Simulation summary

Formula & Symmetry & Theory & V/N [Å³/atom] \\
\hline
Sn2AgSc & P4/mmm & r2SCAN meta-GGA & 21.6 \\